AgZnSn (space group C2/m) was studied in DFT (r2SCAN), where its interband ε2 (3 eV) equals 11 and its interband ε2 (5 eV) equals 3.0.